formula  theory  remark  single-path rate of adatom descent at the step via atomic exchange at 25 °C [s⁻¹]  single-path rate of adatom descent at the step via atomic exchange at 100 °C [s⁻¹]  single-path rate of adatom descent at the step via atomic exchange at 250 °C [s⁻¹]
a single Rh adatom at an A step (with a square microfacet), with Sn in every second site of its edge, of Rh(111)  transition-state theory on PBEsol  the same calculation in r2SCAN+rVV10 missed its lab check on barriers; the added element's arrangement is assumed; the prefactor is assumed, and may be tenfold off  2.9e+09  1e+10  4.6e+10